rMS-RPBEl predicts that WP2 in C2/m (+3% biaxial strain in (100), no Poisson relaxation) has a density of states within about 0.2 eV of the Fermi level of 0.295 states/eV per atom, an energy relative to the unstrained cell of 35.38 meV/atom and a mean in-plane stress, positive in tension of 12.18 GPa. r2SCAN meta-GGA gives MgZnSeTe in Cc a volume of 27.6 Å³/atom. MACE-MPA-0+D3(BJ) (machine-learned potential) predicts that Ba2LaNbO6 in R-3 has a formation energy of -3.21 eV/atom. PET-MAD-S 1.6 (machine-learned potential) gives Mg5ZnTe6 in P-31m (uniaxial strain ∥ [0001]: -1%) a volume of 25.8 Å³/atom.